- hydroxyl-terminated monoclinic-phase HfO2(001) carrying 7.6 bridging OH groups per nm², after 5.7 OH groups per nm² were each replaced by one Br, periodic surface cell, 1.05 nm² in area: r2SCAN+rVV10 (remark: from a provisional projection) ICOHP(Br-Hf), mean for added Br bonded to 2 Hf -3.12 eV, mean Br-Hf bond order (ICOBI) for added Br bonded to 2 Hf 0.52